{"formula": "α-cristobalite SiO2(101) surface with a single-silanol density of 4.9 nm⁻²", "case": "reaction O-Ni(dmap)* + H2O → O-Ni(OH)* + Hdmap (co-reactant's ligand exchange; following O-H* + Ni(dmap)2 → O-Ni(dmap)* + Hdmap; the grafted Ni is bonded to one O of the surface; dmap = 1-dimethylamino-2-propoxo), 1.63 nm² simulation cell", "xc": "rev-vdW-DF2//r2SCAN+rVV10", "remark": "not checked against measurements; its electronic state is in doubt; the reference surface isn't in its lowest form; the reference surface relaxed to a lower form", "reactant adsorption energy (negative if bound) [eV]": -0.58, "reaction energy after desorption of the gaseous product, relative to the separated reactants [eV]": 1.19, "reaction energy ΔE, separated reactants → adsorbed products (before desorption) [eV]": -0.07}